Calculated properties

Within r2SCAN+D3(BJ)-ATM, Ba4Cu3O6Se (space group Im-3m) is found to have a near-Fermi-level density of states (DOS, window half-width ≈ 0.4 eV) of 0.156 states/eV per atom.